DFT results

DD-PBE0 on HSE06 geometries run on HfO2 (Pca21), strontium–tantalum complex (Sr_Hf–Ta_Hf), charge -2, spin 1/2, about C1 symmetry, nucleus: Hf with 7 O at 2.03 to 2.25 Å, 3.37 Å from the atom with the most spin (remark: hardly checked against measurements for such a metal; the electron may be partly the host's own; the isotropic part lacks core polarization) finished: isotropic component of the ¹⁷⁷Hf hyperfine tensor = 8.40 MHz, ¹⁷⁷Hf anisotropic hyperfine parameter b (A∥ = a + 2b) = -0.30 MHz
DD-PBE0 on HSE06 geometries run on ordered Hf0.5Zr0.5O2 (Pc), lanthanum–silicon complex (La_Hf–Si_Hf), polar orthorhombic phase, Hf and Zr in alternate (001) planes, charge 0, spin 1/2, about C1 symmetry, nucleus: Hf with 7 O at 2.07 to 2.20 Å, 2.14 Å from the atom with the most spin (remark: a lower, rearranged state exists; the isotropic part lacks core polarization) finished: isotropic component of the ¹⁷⁷Hf hyperfine tensor = -13.7 MHz, ¹⁷⁷Hf anisotropic hyperfine parameter b (A∥ = a + 2b) = -0.49 MHz